Calculated properties

MgO, Sc<sub>Mg</sub>–H<sub>i</sub>, charge +1, spin 1/2, about C3v symmetry, nucleus: Mg with 6 O at 2.06 to 2.14 Å, 3.62 Å from the atom with the most spin, mean of 6 alike by hybrid DFT (HSE06) (remark: this charge is never the stable one; the isotropic part lacks core polarization) → principal ²⁵Mg hyperfine value (smallest in size) -0.56 MHz, principal ²⁵Mg hyperfine value (middle in size) -0.61 MHz, principal ²⁵Mg hyperfine value (largest in size) -1.02 MHz